{"compound": "Si0.5Ge0.5(100), with OH on each dimer's Si and H on its Ge, on alternate sides of the row", "system": "reaction O-H* + MoO2Cl2 → O-MoO2Cl* + HCl (first ligand exchange), 1.22 nm² cell", "method": "transition-state theory on rev-vdW-DF2//r²SCAN+rVV10", "remark": "r2SCAN+rVV10 missed its lab check on barriers; one random arrangement of the alloy", "log10 of the rate constant in s⁻¹ from the adsorbed state at 300 °C": 8.7, "log10 of the rate constant in s⁻¹ from the adsorbed state at 400 °C": 9.3}
{"compound": "α-cristobalite SiO2(101) with 4.9 Si-H per nm²", "system": "etch step (*O)3SiH + HF(g) + HF(g) → (*O)3SiF + HF(g) + H2(g) (HF replacing H, with a second HF as the proton's relay), 1.63 nm² cell", "method": "transition-state theory on HSE06-D3(BJ)//r²SCAN+rVV10", "remark": "r2SCAN+rVV10 missed its lab check on barriers", "log10 of the rate constant in s⁻¹ for reaction from the adsorbed state at 25 °C": -12.9, "log10 of the rate constant in s⁻¹ for reaction from the adsorbed state at 250 °C": -2.5, "log10 of the rate constant in s⁻¹ for reaction from the adsorbed state at 600 °C": 3.0}
{"compound": "Si(100)-(2×1) with one Si–OH and one Si–H on every dimer (same-side OH ordering along the row)", "system": "reaction O-H* + InMe3 → O-InMe2* + CH4 (first ligand exchange), 1.18 nm² cell", "method": "transition-state theory on r²SCAN+rVV10", "remark": "this method missed its lab check on barriers", "log10 of the rate constant (s⁻¹) for reaction from the adsorbed state at 400 °C": 10.0}